DFT results

Q: What does MACE-MPA-0 (machine-learned potential) give for InGa2Al4PAs6 in Cm?
A: The shear modulus (VRH average) is 32.68 GPa, the aggregate Young's modulus Y (VRH) is 85.44 GPa, the highest Gamma-point phonon wavenumber of the calculated cell is 393.9 cm⁻¹ and the enthalpy of mixing ΔH_mix from the Cm end members Ga3Al4PAs6 and In3Al4PAs6 is 5.264 meV atom⁻¹.

Task: estimate the MACE-MPA-0 (machine-learned potential) result for Ge1 Si8 Sn3 in P31m, No. 157.
Answer: shear modulus (VRH average) 32.44 GPa, aggregate Young's modulus Y (VRH) 84.21 GPa, highest Gamma-point phonon wavenumber of the calculated cell 399.8 cm⁻¹, enthalpy of mixing ΔH_mix from the P3m1 end members SnGe3 and SnSi3 4.046 meV atom⁻¹, VRH Poisson's ratio 0.298 and calculated Vickers hardness (empirical relation) 4.899 GPa

Task: estimate the PET-OMat-S (machine-learned potential) result for Lu1 Y1 Zn17 in R3m, No. 160.
Answer: shear modulus (VRH average) 43.70 GPa, aggregate Young's modulus Y (VRH) 110.6 GPa, highest Gamma-point phonon wavenumber of the calculated cell 250.0 cm⁻¹, enthalpy of mixing ΔH_mix from the R-3m end members Y2Zn17 and Lu2Zn17 0.282 meV atom⁻¹, VRH Poisson's ratio 0.266 and polycrystalline longitudinal elastic wave velocity v_l 4.267 km/s

Task: estimate the PW91 result for Li2 Nb1 O6 Ta1 in R3, No. 146.
Answer: shear modulus (VRH average) 44.17 GPa, aggregate Young's modulus Y (VRH) 113.3 GPa, VRH Poisson's ratio 0.282, polycrystalline longitudinal elastic wave velocity v_l 5.123 km/s, shear sound speed (polycrystalline) 2.821 km/s and Debye characteristic temperature from elastic data 414.9 K

Task: estimate the PBE result for N2 O1 Sc1 Ta1 in Cmmm, No. 65.
Answer: shear modulus (VRH average) 37.59 GPa, aggregate Young's modulus Y (VRH) 104.1 GPa, highest Gamma-point phonon wavenumber of the calculated cell 849.8 cm⁻¹, VRH Poisson's ratio 0.384, polycrystalline longitudinal elastic wave velocity v_l 6.083 km/s and shear sound speed (polycrystalline) 2.637 km/s

Task: estimate the SevenNet-l3i5 (machine-learned potential) result for Co1 Cu1 Fe2 in Pmmm, No. 47.
Answer: shear modulus (VRH average) 57.24 GPa and aggregate Young's modulus Y (VRH) 158.9 GPa

Task: estimate the PET-OMat-S (machine-learned potential) result for MnFeNiPt5 in Immm.
Answer: shear modulus (VRH average) 90.05 GPa, aggregate Young's modulus Y (VRH) 229.7 GPa, highest Gamma-point phonon wavenumber of the calculated cell 224.4 cm⁻¹, enthalpy of mixing ΔH_mix from the Fm-3m end members MnFeNi6 and MnFePt6 -14.96 meV atom⁻¹, VRH Poisson's ratio 0.275 and polycrystalline longitudinal elastic wave velocity v_l 4.203 km/s

Q: What does PBEsol give for As1 Br2 K1 Sn2 in P-6m2, No. 187?
A: The shear modulus (VRH average) is 13.37 GPa, the aggregate Young's modulus Y (VRH) is 35.23 GPa, the elastic constant C11 is 42.40 GPa, the elastic constant C12 is 25.08 GPa, the elastic constant C13 is 23.82 GPa and the elastic constant C33 is 62.06 GPa.

Q: What does PBEsol give for As3 Ga2 In3 P2 in R3m, No. 160?
A: The shear modulus (VRH average) is 28.59 GPa, the aggregate Young's modulus Y (VRH) is 74.37 GPa, the elastic constant C11 is 107.3 GPa, the elastic constant C12 is 40.71 GPa and the elastic constant C13 is 34.55 GPa.

Task: estimate the SevenNet-0 (machine-learned potential) result for Mg1 O6 Si2 Zn1 in R3, No. 146.
Answer: shear modulus (VRH average) 87.60 GPa, aggregate Young's modulus Y (VRH) 225.8 GPa, highest Gamma-point phonon wavenumber of the calculated cell 771.2 cm⁻¹, enthalpy of mixing ΔH_mix from the R-3 end members ZnSiO3 and MgSiO3 -6.055 meV atom⁻¹, VRH Poisson's ratio 0.289 and polycrystalline longitudinal elastic wave velocity v_l 8.221 km/s

Q: What does CHGNet 0.3.0 (machine-learned potential) give for Cu5 Ni1 O8 in R-3m, No. 166?
A: The shear modulus (VRH average) is 28.08 GPa, the aggregate Young's modulus Y (VRH) is 79.07 GPa, the highest Gamma-point phonon wavenumber of the calculated cell is 461.1 cm⁻¹, the enthalpy of mixing ΔH_mix from the Fd-3m end members Ni3O4 and Cu3O4 is -9.917 meV atom⁻¹, the VRH Poisson's ratio is 0.408 and the polycrystalline longitudinal elastic wave velocity v_l is 5.553 km/s.

Task: estimate the PET-OMat-S (machine-learned potential) result for As1 Nb1 P1 Ta1 in Cm, No. 8.
Answer: shear modulus (VRH average) 100.4 GPa, aggregate Young's modulus Y (VRH) 254.1 GPa, highest Gamma-point phonon wavenumber of the calculated cell 378.8 cm⁻¹, enthalpy of mixing ΔH_mix from the Cm end members TaNbP2 and TaNbAs2 8.351 meV atom⁻¹, VRH Poisson's ratio 0.266 and polycrystalline longitudinal elastic wave velocity v_l 5.803 km/s

Task: estimate the PET-MAD-S 1.6 (machine-learned potential) result for Ga4 P1 Sb3 in P-43m, No. 215.
Answer: shear modulus (VRH average) 32.20 GPa, aggregate Young's modulus Y (VRH) 80.60 GPa, enthalpy of mixing ΔH_mix from the F-43m end members GaP and GaSb 51.67 meV atom⁻¹, VRH Poisson's ratio 0.252, calculated Vickers hardness (empirical relation) 4.862 GPa and polycrystalline longitudinal elastic wave velocity v_l 4.286 km/s

Q: What does PET-OMAD-S (machine-learned potential) give for Ba1 Ge2 Sn1 in Cmcm, No. 63?
A: The shear modulus (VRH average) is 18.61 GPa, the aggregate Young's modulus Y (VRH) is 47.59 GPa, the highest Gamma-point phonon wavenumber of the calculated cell is 179.2 cm⁻¹, the enthalpy of mixing ΔH_mix from the P63/mmc end members BaSn3 and BaGe3 is 29.28 meV atom⁻¹, the VRH Poisson's ratio is 0.278 and the polycrystalline longitudinal elastic wave velocity v_l is 3.117 km/s.

Task: estimate the PBEsol result for Al1 As6 In5 in Pmm2, No. 25.
Answer: shear modulus (VRH average) 27.63 GPa, aggregate Young's modulus Y (VRH) 71.44 GPa, highest Gamma-point phonon wavenumber of the calculated cell 334.4 cm⁻¹, VRH Poisson's ratio 0.293, calculated Vickers hardness (empirical relation) 4.173 GPa and polycrystalline longitudinal elastic wave velocity v_l 4.206 km/s

Q: What does MACE-MPA-0+D3(BJ) (machine-learned potential) give for C2 Si1 Sn1 in P3m1, No. 156?
A: The shear modulus (VRH average) is 86.67 GPa, the aggregate Young's modulus Y (VRH) is 223.2 GPa, the elastic constant C11 is 286.9 GPa, the elastic constant C12 is 112.7 GPa, the elastic constant C13 is 101.9 GPa and the elastic constant C33 is 381.1 GPa.